Computed values

La₂Pd₃CuAl₄ [P4̄m2] by vdW-DF-cx (remark: doubtful) → electronic DOS in a window of about ±0.2 eV centered on the Fermi energy 0.719 states/eV per atom
ordered SnSe₀.₅Te₀.₅, two-dimensional crystal, biaxially strained in plane by +1% by SevenNet-0 (machine-learned potential) → E_strain 1.199 meV per atom, avg. in-plane σ2D (tension > 0) 0.374 N/m
TiTe₃ [P4/mmm] by SCAN+rVV10 → magnetic moment per atom 0.50 μB per atom
BePb₃Te₃S [R3m] by DFT-LDA → directionally averaged hole effective mass (harmonic mean) 0.352 m_0
MgCdSn2Sb4 [I-4] by PET-OMAD-S (machine-learned potential) → elastic stiffness c44 26.07 GPa, ν (Hill average) 0.300, vL (polycrystal) 3.674 km/s, transverse acoustic velocity vT in polycrystalline form 1.963 km/s, elastic-constant Debye temperature TD 200.9 K
In₂F₃ [C2/m] by hybrid DFT (HSE06) → mean atomic volume 18.7 Å3/atom
GeSe₂ [I4̄2d] by DFT (PBEsol) → mean atomic volume 26.8 Å3/atom
AuCuBr₆ [P3̄] by DFT (r2SCAN) → mean atomic volume 27.1 Å3/atom
VNi₂Se₆ [C2/m] by rVV10 → ΔHf -0.32 eV/atom
HFeOSe [Pm], -3% biaxial strain in the (010) plane by DFT (r2SCAN) → magnetic moment per atom 0.05 μB per atom
Rb₂CsRuF₆ [Fm3̄m] by DFT (r2SCAN) → DOS spin polarization near EF -100 %, largest atomic spin magnetic moment 0.838 μB
ordered Mg₀.₆Hg₀.₄Se [I4̄m2], +0.75% biaxial strain parallel to (001) by hybrid DFT (HSE06) → calculated bandgap 1.45 eV
CaRu₄Sb₁₂ skutterudite by PET-OMat-S (machine-learned potential) → vL (polycrystal) 4.233 km/s, transverse acoustic velocity vT in polycrystalline form 2.256 km/s, elastic-constant Debye temperature TD 258.8 K
Co₆HfTaTiSi₆ [Fmm2], at 15 gigapascals by DFT (r2SCAN) → longest Co bond length in the first coordination shell 2.174 Å, volumetric strain -6.015 %
Pd5Al3 [Cmmm] by hybrid DFT (HSE06) → electronic DOS in a window of about ±0.2 eV centered on the Fermi energy 0.249 states/eV per atom
ordered In₀.₇₅Ga₀.₂₅As [I4/mmm], +0.8% biaxial strain parallel to (001) by PET-OMat-S (machine-learned potential) → mean atomic volume 23.2 Å3/atom
W₂CoAl₃ [R3̄m] by DFT (r2SCAN) → electronic DOS in a window of about ±0.2 eV centered on the Fermi energy 0.280 states/eV per atom
Ag₂GeSiTe₄ [Fmm2], uniaxial strain ∥ [001]: +1% by hybrid DFT (HSE06) → mean atomic volume 31.1 Å3/atom
AgGa₅ [I4/mcm] by DFT (r2SCAN) (remark: without LO-TO splitting) → highest-frequency Γ mode without LO–TO splitting 212 cm^-1
Hf₄ZrRh [P4/mmm], +1% strain along the [001] axis, no transverse cell relaxation by DFT (r2SCAN) → average nearest-neighbor distance ⟨dNN⟩ 2.970 Å, shortest Rh–neighbor distance in the first coordination shell 2.812 Å, longest Rh bond length in the first coordination shell 2.812 Å
Co2Pd2Si [Cmmm] by PET-OMat-S (machine-learned potential) (remark: without LO-TO splitting) → highest-frequency Γ mode without LO–TO splitting 335 cm^-1
BaHgGe [P63/mmc] by DFT (r2SCAN) (remark: doubtful) → electronic DOS in a window of about ±0.2 eV centered on the Fermi energy 0.113 states/eV per atom
Be₂Sn₂P₃Bi [C2] by hybrid DFT (HSE06) → calculated minimum direct band gap 0.928 eV
La2HfRh4Ge3 [P-4m2] by PET-MAD-S 1.6 (machine-learned potential) → mean atomic volume 19.1 Å3/atom